OsB4 (P42/nmc) was studied in r²SCAN, where its incompressibility equals 341 GPa. Within DD-RSH-CAM with spin-orbit coupling, hexagonal aluminum antimonide (AlSb) (P63mc) is found to have a calculated DD-RSH-CAM minimum direct gap minus fundamental gap of 0.14 eV. Within G0W0 from r²SCAN, with spin-orbit coupling where it matters, at 300 K, tetragonal ZrNbWO6(AsO4) (P42) (start: r²SCAN, carriers: holes) is found to have a valence-band density of states mass from G₀W₀ of 5.91 m₀. rhombohedral Hf4SbN4Br2 (R-3m) was studied in r²SCAN+rVV10, where its shear modulus μ equals 31 GPa and its Young's modulus equals 83 GPa.